crystal & system & method & remark & result \\
\hline
Ru(0001) fully covered with fcc-site H & C atom (in C7H20NSi, which has no bond to the surface; bonded to 3 H and Si; C-Si 1.85 Å; one of 2 alike) of reacted SiMe3(NEt2) (turned into C7H20NSi (with H from the slab, with no bond to the surface)), coverage 0.99 × 10¹⁴ cm⁻² & PBEsol ΔSCF on r2SCAN+rVV10 geometries & its lab check passed, but had no case like this; other products may be lower; the hole is probably overscreened in this small cell; a charge-transfer final state, so the main line may lie higher & C 1s core-level binding energy (CLBE, Fermi-level reference, aligned to one measured peak) 285.41 eV \\
dried amorphous SiO2, with strained, exposed Si and 1.4 free OH per nm² & C atom (bonded to 3 H, and to Si of the surface) of intact adsorbed AlMe3, coverage 0.69 per nm² & PBEsol ΔSCF on r2SCAN+rVV10 geometries & its lab check passed, but had no case like this; one small patch, and a learned potential made the glass; the surface is metastable, as it has a lower form; partly dissociated, with a bond stretched by over 18%; at best metastable, as a reacted form is lower & C 1s XPS binding energy referred to the vacuum level of the surface before adsorption and calibrated to a single measured peak 290.54 eV \\
Ir(111)-(2×2) with 0.25 ML of O in fcc sites & C atom (in C6H15O3Si; bonded to 2 H, O and C; C-O 1.45 Å, C-C 1.51 Å) of reacted Si(OEt)4 (split into C6H15O3Si (on Ir and O) and C2H5O (on Ir)), coverage 0.98 × 10¹⁴ cm⁻² & PBEsol ΔSCF on r2SCAN+rVV10 geometries & its lab check passed, but had no case like this; other products may be lower & C 1s core-level binding energy (CLBE, Fermi-level reference, aligned to one measured peak) 285.74 eV \\
clean RuAl(110) slab & C atom (bonded to H and 2 C; one of 2 alike) of intact adsorbed Pt(MeCp)Me3, coverage 1.00 × 10¹⁴ cm⁻² & RPBE ΔSCF on r2SCAN+rVV10 geometries & its lab check passed, but had no case like this; partly dissociated, with a bond stretched by over 18%; at best metastable, as a reacted form is lower & C 1s core-level binding energy (CLBE, Fermi-level reference, aligned to one measured peak) 283.55 eV \\
Mo(110) slab with a p(2×1) array of O adatoms in threefold-coordinated hollows (½ monolayer) & C atom (in CH3; bonded to 3 H, and to 3 Mo of the surface) of reacted InMe3 (split into CH3In (on Mo) and 2 × CH3 (on Mo)), coverage 0.89 × 10¹⁴ cm⁻² & r2SCAN ΔSCF on r2SCAN+rVV10 geometries & its lab check passed, but had no case like this; other products may be lower & C 1s core-level binding energy (CLBE, Fermi-level reference, aligned to one measured peak) 283.96 eV \\
NH2/NH-terminated β-Si3N4(0001) with 6.0 NH2 nm⁻² and 6.0 NH nm⁻² & C atom (in C5H5Ru; bonded to H, 2 C and Ru; one of 5 alike) of the adsorbed product of the step N-H* + RuCp2 → N-Ru(C5H5)* + CpH, coverage 0.67 × 10¹⁴ cm⁻² & PBEsol ΔSCF on r2SCAN+rVV10 geometries & its lab check passed, but had no case like this; the product may have lower forms & C 1s XPS binding energy referred to the vacuum level of the surface before adsorption and calibrated to a single measured peak 288.98 eV \\
clean α-Al2O3(0001) & C atom (bonded to 3 H and Ga; C-Ga 1.98 Å) of intact adsorbed GaMe3, coverage 0.73 × 10¹⁴ cm⁻² & r2SCAN ΔSCF on r2SCAN+rVV10 geometries & its lab check passed, but had no case like this; at best metastable, as a reacted form is lower & C 1s XPS binding energy referred to the vacuum level of the surface before adsorption and calibrated to a single measured peak 289.13 eV \\
clean p(2×2)-reconstructed Si0.5Ge0.5(100) surface with asymmetric dimers & C atom (bonded to H and 2 C; one of 3 alike) of intact adsorbed pyridine, coverage 0.82 × 10¹⁴ cm⁻² & r2SCAN ΔSCF on r2SCAN+rVV10 geometries & one random arrangement of the alloy; less sure, as electrons probably drifted into a level that the hole pulls down & C 1s XPS binding energy referred to the vacuum level of the surface before adsorption and calibrated to a single measured peak 290.44 eV \\
bare m-HfO2(001) surface & C atom (in C2H5O; bonded to 2 H, O and C) of reacted EtOH (split into C2H5O (on Hf) and H (on O)), coverage 0.95 × 10¹⁴ cm⁻² & r2SCAN ΔSCF on r2SCAN+rVV10 geometries & its lab check passed, but had no case like this; the surface is metastable, as it has a lower form; other products may be lower & C 1s XPS binding energy referred to the vacuum level of the surface before adsorption and calibrated to a single measured peak 291.79 eV \\
hydroxylated (-111) face of monoclinic-phase ZrO2 bearing 4.5 bridging OH groups per square nanometer & C atom (in C6H17N2OZr; bonded to 2 H, N and C; one of 2 alike) of the adsorbed product of the step O-Zr(NEtMe)3* + H2O → O-Zr(NEtMe)2(OH)* + HNEtMe (earlier: Zr(NEtMe)4 binds at O-H and loses NEtMe as HNEtMe), coverage 0.75 × 10¹⁴ cm⁻² & r2SCAN ΔSCF on r2SCAN+rVV10 geometries & its lab check passed, but had no case like this; the product may have lower forms & C 1s XPS binding energy referred to the vacuum level of the surface before adsorption and calibrated to a single measured peak 290.48 eV \\
gaseous triethylgallium (GaEt3) & C atom (bonded to 3 H and C; one of 3 alike), isolated gas-phase molecule & r2SCAN ΔSCF on r2SCAN+rVV10 geometries & its lab check passed, but lacked some of these elements & C 1s XPS binding energy on the vacuum scale with single-line experimental calibration 290.32 eV; C 1s binding energy shift relative to C bonded to 4 H in gas-phase CH4 -0.52 eV; initial-state contribution to the C 1s core-level shift relative to C bonded to 4 H in gas-phase CH4 0.18 eV; core-hole screening part of the C 1s CLS relative to C coordinated to 4 H in an isolated CH4 molecule -0.70 eV \\
bare Cu(111) slab & C atom (bonded to 2 H, C and I) of intact adsorbed EtI, coverage 1.14 × 10¹⁴ cm⁻² & PBEsol ΔSCF on r2SCAN+rVV10 geometries & its lab check passed, but had no case like this & C 1s core-level binding energy (CLBE, Fermi-level reference, aligned to one measured peak) 284.39 eV \\